Computed values

With r2SCAN+rVV10, we obtain for polar Pca2₁ HfO<sub>2</sub> containing Al on 6.25% of cation sites together with compensating O-site vacancies on 1.56% of O sites (σ = 0, one Hf<sub>30</sub>Al<sub>2</sub>O<sub>63</sub> SQS supercell, coherent polarization reversal with polar/spacer layer exchange) an average anion displacement relative to the cations of 0.481 angstrom and a path-averaged effective charge of an anion of -1.94 e.
With r2SCAN+rVV10, we obtain for polar Pca2₁ ZrO<sub>2</sub> containing Sc on 6.25% of cation sites together with compensating O-site vacancies on 1.56% of O sites (film orientation (001), biaxial strain +1%, one Zr<sub>30</sub>Sc<sub>2</sub>O<sub>63</sub> SQS, switching path: uniform, via Pbcm, oxygen through the cation planes) an average anion displacement relative to the cations of 0.721 angstrom and a path-averaged effective charge of an anion of -2.04 e.